{"compound": "delta-Al3Ni2", "system": "silicon replacing aluminum (Si_Al) (6-fold site), 1 out of 18", "method": "DFT-PBE", "average DOS within approximately ±0.4 eV of the Fermi level [states/eV per atom]": 0.272}
{"compound": "Cd4SSeTe2", "space_group": "R3m", "system": "(11-20) surface, 6.6 Å film", "method": "DFT-HSE06", "conduction band minimum below the vacuum level [eV]": 3.69}
{"compound": "alpha-WO3", "space_group": "P4/ncc", "system": "(100) surface plane, 5.3 Å thick film", "method": "DFT-PBE", "ionization potential (IP) [eV]": 8.38}
{"compound": "AlB2", "space_group": "P6/mmm", "system": "(11-20) surface plane, 12.0 Å thick film", "method": "DFT-PBEsol", "electron work function [eV]": 4.77}
{"compound": "Al2AsSb", "space_group": "P3m1", "system": "(11-20) surface plane, 4.2 Å thick film", "method": "PET-OMat-S (machine-learned potential)", "E_surf [J/m2]": 0.45}
{"compound": "TaSi2", "system": "(001) film, about 8 Å thick, with Al for the outermost Si", "method": "PBE+SOC", "D(EF) [states/eV per atom]": 0.283}
{"compound": "zinc-blende CuCl", "space_group": "F-43m", "method": "PBE+D3", "remark": "doubtful: it includes the strain energy of another functional's geometry", "enthalpy of formation [eV/atom]": -0.39, "measured": "formation enthalpy = -137.2 kJ/mol, or -0.711 eV/atom (nantokite, 298 K)"}
{"compound": "GaAl4As5", "space_group": "Cm", "method": "HSE06@PBE", "calculated bandgap [eV]": 2.08}
{"compound": "MgCdZn2SeTe3", "space_group": "Pm", "method": "PET-OMAD-S+D3(BJ) (machine-learned potential)", "enthalpy of formation [eV/atom]": -0.46}
{"compound": "GeSnO4", "space_group": "Cmmm", "system": "(010) surface, 6.6 Å film", "method": "MACE-MPA-0 (machine-learned potential)", "E_surf [J/m2]": 0.90}
{"compound": "Li2TaNbO6", "space_group": "Amm2", "system": "(010) surface, 13.1 Å film", "method": "DFT-PBEsol", "conduction band minimum below the vacuum level [eV]": 4.32}
{"compound": "Zn2Al3", "space_group": "C2/m", "method": "revPBE", "average DOS within approximately ±0.4 eV of the Fermi level [states/eV per atom]": 0.341}
{"compound": "MgZnO2", "space_group": "Pmc21", "system": "(010) surface, 11.2 Å film", "method": "optB88-vdW", "remark": "doubtful: it includes the strain energy of another functional's geometry", "E_surf [J/m2]": 1.65}
{"compound": "Pd2GeSi", "space_group": "Pmn2_1", "system": "(100) surface plane, 3.5 Å thick film", "method": "DFT-PBEsol", "electron work function [eV]": 4.77}
{"compound": "AlGaAs2", "space_group": "Cm", "method": "HSE06@PBE", "calculated smallest valence-to-conduction band gap at the same k-point [eV]": 1.733}
{"compound": "TiCrS2", "space_group": "P-3m1", "system": "(10-10) surface plane, 8.8 Å thick film", "method": "DFT-PBE", "electron work function [eV]": 4.39}
{"compound": "3R-MoSe2", "system": "atomically thin sheet, 1-layer", "method": "PBE+D3(BJ)", "enthalpy of formation [eV/atom]": -0.57}
{"compound": "Sb3Ga3Se6TeS2", "system": "atomically thin sheet", "method": "CHGNet 0.3.0 (machine-learned potential)", "remark": "doubtful: the cell and its end members may not have kept one structure", "ΔE_mix vs. isostructural 2D SbGaSe2Te and 2D SbGaSe2S [meV per atom]": -1.493}
{"compound": "InSc2Al2N5", "space_group": "C2/m", "method": "DFT-PBE", "average volume per atom [Å³ per atom]": 10.7}
{"compound": "WSiC2", "space_group": "P6_3mc", "system": "neutral silicon self-interstitial (Si_i), 32-atom supercell, referenced to the pure elements", "method": "DFT-PBEsol", "defect formation enthalpy ΔHf [eV]": 1.10}
{"compound": "wurtzite CdS", "space_group": "P63mc", "system": "(10-10) surface, 10.9 Å film", "method": "DFT-PBE", "conduction band minimum below the vacuum level [eV]": 4.50, "measured": "CdS (P63mc): electron affinity = 4.5 eV (n-type)"}
{"compound": "WGeSi", "space_group": "I4mm", "system": "neutral germanium vacancy (V_Ge), periodic cell with 27 atoms", "method": "vdW-DF2", "average DOS within approximately ±0.4 eV of the Fermi level [states/eV per atom]": 0.351}
{"compound": "Na6Cl5I", "space_group": "Cmmm", "system": "neutral interstitial lithium (Li_i), 24-atom supercell, referenced to the pure elements", "method": "SCAN", "remark": "doubtful: it includes the strain energy of another functional's geometry", "defect formation enthalpy ΔHf [eV]": 2.17}
{"compound": "MoSSe", "space_group": "P-3m1", "system": "sheet, 1 layer", "method": "vdW-DF-cx", "remark": "doubtful", "conduction band minimum below the vacuum level [eV]": 4.49}
{"compound": "BiSb3Se3Te3", "space_group": "Cm", "method": "DFT-HSE06", "calculated smallest valence-to-conduction band gap at the same k-point [eV]": 0.361}
{"compound": "hcp Pb", "space_group": "P63/mmc", "system": "(0001) surface, 11.7 Å film", "method": "DFT (LDA)", "E_surf [J/m2]": 0.41, "measured": "Pb (Fm-3m): mean surface energy = 0.62 J/m² (high temperature, printed temperature unit doubtful)"}
{"compound": "Ti2CN", "space_group": "R-3m", "system": "neutral Ti vacancy, 28-atom cell", "method": "DFT-PBEsol", "avg. 1NN radial relaxation around the defect (+ outward, − inward) [angstrom]": 0.073, "greatest distance moved by any host atom [angstrom]": 0.094}
{"compound": "Fe3CoNi2", "space_group": "Pmmm", "system": "gallium replacing nickel (Ga_Ni), 1 out of 12", "method": "DFT-r2SCAN", "remark": "doubtful: it includes the strain energy of another functional's geometry", "substitution energy [eV]": -0.15}
{"compound": "Ga4PAs2Sb", "space_group": "Pmm2", "method": "DFT-PBEsol", "density [g/cm3]": 5.176, "mean distance to the closest neighbouring atom [angstrom]": 2.428, "a [angstrom]": 4.046, "b [angstrom]": 8.104, "unit-cell edge length c [angstrom]": 5.689, "mean bond length at the Ga site for 4-fold coordination [angstrom]": 2.477}
{"compound": "h-MgO", "space_group": "P63/mmc", "system": "(0001) surface, 10.6 Å film", "method": "DFT-PBE", "mean distance to the closest neighbouring atom [angstrom]": 2.034, "distance between the top and bottom atomic planes of the slab [angstrom]": 8.537, "shortest interatomic distance d_min [angstrom]": 2.034}
{"compound": "InGa2PAs2", "space_group": "Imm2", "system": "(100) surface plane, 6.1 Å thick film", "method": "HSE06@PBE", "calculated bandgap [eV]": 0.86}
{"compound": "SrCoO2", "space_group": "P3_121", "method": "DFT (LDA)", "remark": "doubtful", "average DOS within approximately ±0.4 eV of the Fermi level [states/eV per atom]": 0.669, "near-EF spin polarization [%]": -57.41}